First-principles data

According to hybrid DFT (HSE06), a C atom (bonded to 3 Si at 1.85 Å; 0.0 Å from the defect's centre; 0.9 Å into the 4H-SiC from the interface at the C face (000-1) of 4H-SiC) at a C dangling bond (backed by three Si) (charge 0; spin moment 1 μB; 0.9 Å into the 4H-SiC from the interface at the C face (000-1) of 4H-SiC) in a stack of SiO$_{2}$ on the {0001} faces of 4H-SiC (structural model 3) (remark: one small model of the interface) has an IAO-derived net atomic charge q(C) in the ground state of -0.82 e.